Calculated properties

[DFT-PBEsol] HfMoPb2S4 (space group P-6m2, #187), neutral v_Mo, 32-atom cell: mean outward displacement of first-shell atoms from the defect site = -0.042 Å, maximum change in position of a host atom = 0.535 Å
[DFT-PBEsol] chalcopyrite silver gallium sulfide (space group I-42d, #122): enthalpy of formation = -0.53 eV per atom [experiment: formation enthalpy = -302.8 kJ/mol (298 K, EMF)]
[PBEsol0] Pb2SnGeCl8 (space group P2/m, #10) (remark: doubtful: it includes the strain energy of another functional's geometry): mixing energy relative to PbSnCl4 and PbGeCl4 in the R-3m structure = 2.612 meV per atom
[DFT-PBEsol] RuNiAl4 (space group R-3m, #166): atomic volume = 15.7 Å^3/atom